DFT (r2SCAN) gives H2CdGeO4 (Pm, No. 6) ((001)-plane biaxial strain: -2%) a harmonic average of the effective mass of holes over crystal directions of 1.520 m_e.